{"formula": "LiMgPO4", "sg": "Cmcm", "xc": "HSE06 with spin-orbit coupling", "Eg,dir − Eg (HSE06+SOC) [eV]": 0.24, "HSE06 band gap reduction due to spin-orbit coupling [eV]": 0.00}
{"formula": "NbO2Br", "sg": "P21/m", "xc": "HSE06 with spin-orbit coupling", "Eg,dir − Eg (HSE06+SOC) [eV]": 0.10, "HSE06 band gap reduction due to spin-orbit coupling [eV]": 0.02}
{"formula": "HfSi2PoO8", "sg": "I-4m2", "xc": "HSE06 with spin-orbit coupling", "Eg,dir − Eg (HSE06+SOC) [eV]": 0.04, "HSE06 band gap reduction due to spin-orbit coupling [eV]": 1.39}